{"formula": "CuV2S4", "sg": "Fd-3m", "case": "at 3 GPa", "xc": "PBEsol", "remark": "doubtful: the run may have ended in a false, metastable or unconverged electronic or spin state", "density of states within about 0.4 eV of the Fermi level [states/eV per atom]": 0.847, "spin polarisation near the Fermi level [%]": 50.40, "largest spin moment on one atom [μB]": 1.113}
{"formula": "Zr3VN4", "sg": "Pm-3m", "case": "+0.5% biaxial strain in the (001) plane", "xc": "PBE", "density of states within about 0.4 eV of the Fermi level [states/eV per atom]": 0.286, "largest spin moment on one atom [μB]": 1.685, "energy relative to the unstrained cell [meV/atom]": 0.988, "mean in-plane stress, positive in tension [GPa]": 2.847}
{"formula": "monoclinic Sn3CuAu2", "sg": "C2/m, no. 12", "xc": "PBEsol", "density of states within about 0.4 eV of the Fermi level [states/eV per atom]": 0.386}
{"formula": "monoclinic Ga4GeTe8", "sg": "C2/m, no. 12", "xc": "r2SCAN", "density of states within about 0.4 eV of the Fermi level [states/eV per atom]": 0.204}